With transition-state theory on optB88-vdW//r2SCAN+rVV10, we obtain for the reaction Mo(CO)6 → Mo(CO)5* + CO* at a full inhibitor layer of 1-hexyne (bound by BuCCH → C6H9* + ½ H2; 5.4 per nm²) on bare W(110) (1.48 nm² cell, gas at 10 Pa) (remark: not checked against measurements; from a constrained structure, not a true saddle; the final products' energy is unknown; with estimated vibrations) a log10(net TOF / s⁻¹) at 150 °C, without competing reactions of -54.9, a log10(net TOF / s⁻¹) at 250 °C, without competing reactions of -44.9 and a log10(net TOF / s⁻¹) at 350 °C, without competing reactions of -38.1. With transition-state theory on optB88-vdW//r2SCAN+rVV10, we obtain for the reaction O-H* + Ru(C6H6)(chd) → O-Ru(C6H6)(chd·H)* (Ru(C6H6)(chd) = (benzene)(1,3-cyclohexadiene)ruthenium) on a-MoO3 with 4.1 OH/nm² (Mo native oxide model) (1.46 nm² supercell, gas pressure 10 Pa) (remark: r2SCAN+rVV10 missed its lab check on sticking probabilities; a lower path may exist; from a constrained structure, not a true saddle; its electronic state is in doubt; one patch of a glass that a learned potential made; the product can fall back, so it assumes a further step that takes 1 s; with estimated vibrations) a log10(net TOF / s⁻¹) at 150 °C, without competing reactions of -5.7, a log10(net TOF / s⁻¹) at 250 °C, without competing reactions of -2.3, a log10(net TOF / s⁻¹) at 350 °C, without competing reactions of -1.4 and a log10(net TOF / s⁻¹) at 450 °C, without competing reactions of -3.0. With transition-state theory on rev-vdW-DF2//r2SCAN+rVV10, we obtain for the reaction OctPO3H2 → C8H18O3P* + H* (by O-H scission, opening one of the surface's Si-O bonds; OctPO3H2 = octylphosphonic acid) on a-SiO2 with a surface OH coverage of 4.1 per nm² (2.90 nm² supercell, gas pressure 10 Pa) (remark: this method missed its lab check on sticking probabilities; a lower path may exist; one patch of a glass that a learned potential made; the product can fall back, so it assumes a further step that takes 1 s; the slab has a lower form) a log10(net TOF / s⁻¹) at 150 °C, without competing reactions of -2.0, a log10(net TOF / s⁻¹) at 250 °C, without competing reactions of -3.3, a log10(net TOF / s⁻¹) at 350 °C, without competing reactions of -5.6 and a log10(net TOF / s⁻¹) at 450 °C, without competing reactions of -7.3. With transition-state theory on optB88-vdW//r2SCAN+rVV10, we obtain for the reaction Co(CO)3(NO) → Co(CO)2(NO)* + CO* on bare copper(111) (0.88 nm² supercell, gas pressure 10 Pa) (remark: r2SCAN+rVV10 missed its lab check on sticking probabilities; the product can fall back, so it assumes a further step that takes 1 s) a log10(net TOF / s⁻¹) at 150 °C, without competing reactions of 0.6, a log10(net TOF / s⁻¹) at 250 °C, without competing reactions of -2.0, a log10(net TOF / s⁻¹) at 350 °C, without competing reactions of -3.7 and a log10(net TOF / s⁻¹) at 450 °C, without competing reactions of -4.9. Calculations on the reaction N-H* + Hf(NMe2)4 → N-Hf(NMe2)3* + HNMe2 (Hf(NMe2)4 = tetrakis(dimethylamido)hafnium) on NH2/NH-terminated amorphous Si3N4 (4.3 NH2/nm², 4.3 NH/nm²) (1.16 nm² supercell, gas pressure 10 Pa) with transition-state theory on rev-vdW-DF2//r2SCAN+rVV10 (remark: this method missed its lab check on sticking probabilities; crowded by its periodic images; includes a surface proton's move; its edge-sharing tetrahedra may be unusually reactive; one patch of a glass that a learned potential made; the adsorbed molecule has a nearly broken bond; the slab has a lower form) yield a log10(net TOF / s⁻¹) at 150 °C, without competing reactions of 0.6, a log10(net TOF / s⁻¹) at 250 °C, without competing reactions of -0.8, a log10(net TOF / s⁻¹) at 350 °C, without competing reactions of -1.7 and a log10(net TOF / s⁻¹) at 450 °C, without competing reactions of -2.4. With transition-state theory on rev-vdW-DF2//r2SCAN+rVV10, we obtain for the reaction Ru(EtCp)(dmpd) → C14H19Ru* + H* (by C-H scission; Ru(EtCp)(dmpd) = (2,4-dimethylpentadienyl)(ethylcyclopentadienyl)ruthenium) at a full inhibitor layer of butylphosphonic acid (bound by BuPO3H2 → PC4H10O3* + ½ H2; 5.7 per nm²), less one molecule per cell, on bare ruthenium(0001) (1.57 nm² supercell, gas pressure 10 Pa) (remark: not checked against measurements; a higher saddle may lie on the way; a product has no bond to the surface, and might desorb; an unconfirmed saddle; the reference layer relaxed to a lower form; with estimated vibrations) a log10(net TOF / s⁻¹) at 150 °C, without competing reactions of -33.1, a log10(net TOF / s⁻¹) at 250 °C, without competing reactions of -27.0 and a log10(net TOF / s⁻¹) at 350 °C, without competing reactions of -22.8. Calculations on the reaction [C5H4N]* + Mo(PhEt)2 → [C5H4N]Mo(PhEt)* + PhEt (Mo(PhEt)2 = bis(ethylbenzene)molybdenum) at a full inhibitor layer of pyridine (bound by pyridine → C5H4N* + ½ H2; 4.5 per nm²), less one molecule per cell, on pristine (100) surface of TiN (1.78 nm² supercell, gas pressure 10 Pa) with transition-state theory on optB88-vdW//r2SCAN+rVV10 (remark: not checked against measurements; a spectator ligand has slipped on or left its metal; a structure isn't fully relaxed; from a constrained structure, not a true saddle; with estimated vibrations) yield a log10(net TOF / s⁻¹) at 150 °C, without competing reactions of -21.2, a log10(net TOF / s⁻¹) at 250 °C, without competing reactions of -17.5 and a log10(net TOF / s⁻¹) at 350 °C, without competing reactions of -15.0. With transition-state theory on rev-vdW-DF2//r2SCAN+rVV10, we obtain for the reaction [C4H10Si]H* + MoCl5 → [C4H10Si]MoCl4* + HCl at a full inhibitor layer of butylsilane (bound by SiH3(nBu) + H* → SiC4H11* + H2; 2.7 per nm²), less one molecule per cell, on amorphous Al2O3 with 7.2 OH per nm² (1.11 nm² cell, gas at 10 Pa) (remark: not checked against measurements; one patch of a glass that a learned potential made; the slab has a lower form; with estimated vibrations) a log10(net TOF / s⁻¹) at 250 °C, without competing reactions of -1.2, a log10(net TOF / s⁻¹) at 400 °C, without competing reactions of -1.1 and a log10(net TOF / s⁻¹) at 550 °C, without competing reactions of -0.9. With transition-state theory on ωB97M-V//r2SCAN+rVV10, we obtain for the reaction O-H* + Hf(MeCp)2Me(OMe) → O-Hf(MeCp)2(OMe)* + CH4 (Hf(MeCp)2Me(OMe) = methoxo(methyl)bis(methylcyclopentadienyl)hafnium) at a full inhibitor layer of trimethoxy(propyl)silane (bound by Si(nPr)(OMe)3 + H* → SiC5H13O2* + CH4O; 2.5 per nm²) on a-HfO2 with a surface OH coverage of 6.7 per nm² (1.19 nm² supercell, gas pressure 10 Pa) (remark: not checked against measurements; from a constrained structure, not a true saddle; one patch of a glass that a learned potential made; the final products' energy is unknown; with estimated vibrations) a log10(net TOF / s⁻¹) at 150 °C, without competing reactions of -54.0, a log10(net TOF / s⁻¹) at 250 °C, without competing reactions of -44.6 and a log10(net TOF / s⁻¹) at 350 °C, without competing reactions of -38.2. Calculations on the reaction Mo(cht)(CO)3 → Mo(cht)(CO)2* + CO* (Mo(cht)(CO)3 = tricarbonyl(cycloheptatriene)molybdenum) at a full inhibitor layer of pyridine (bound by pyridine → C5H4N* + ½ H2; 4.6 per nm²) on bare molybdenum(110) (1.54 nm² supercell, gas pressure 10 Pa) with transition-state theory on optB88-vdW//r2SCAN+rVV10 (remark: not checked against measurements; a spectator ligand has slipped on or left its metal; from a constrained structure, not a true saddle; the inhibitors move aside, over an unknown barrier; the top may be a constrained point on the way into the layer; with estimated vibrations) yield a log10(net TOF / s⁻¹) at 150 °C, without competing reactions of -35.5, a log10(net TOF / s⁻¹) at 250 °C, without competing reactions of -29.4 and a log10(net TOF / s⁻¹) at 350 °C, without competing reactions of -25.2. With transition-state theory on r2SCAN+rVV10, we obtain for the reaction Ru(EtCp)2 → C14H17Ru* + H* (by C-H scission; Ru(EtCp)2 = bis(ethylcyclopentadienyl)ruthenium) at a full inhibitor layer of acetic acid (bound by AcOH → C2H3O2* + ½ H2; 6.8 per nm²), less one molecule per cell, on bare cobalt(0001) (1.47 nm² supercell, gas pressure 10 Pa) (remark: not checked against measurements; assumes that the H is carried off; with estimated vibrations) a log10(net TOF / s⁻¹) at 150 °C, without competing reactions of -11.2, a log10(net TOF / s⁻¹) at 250 °C, without competing reactions of -9.3 and a log10(net TOF / s⁻¹) at 350 °C, without competing reactions of -8.0.